Calculations on the etch step (*O)3Si(OH) + H2O(g) → (*O)2Si(OH)2 + *OH (H2O breaking the Si-O back bond, with a neighbouring group of the surface as the proton's relay) on amorphous SiO2 with 1.4 free OH per nm² (at the Si that starts bonded to O at 1.62, O at 1.64, O at 1.64 and O at 1.66 Å, whose 1.64 Å bond breaks, 1.45 nm² cell) with r²SCAN+rVV10 (remark: not checked against measurements; one patch of a glass that a learned potential made; one site of one small amorphous model; the surface is metastable, as it has a lower form) yield an adsorption energy before reaction (negative if bound) of -1.10 eV and a reaction energy (from the separated reactants to the product, at the best site found) of -2.00 eV.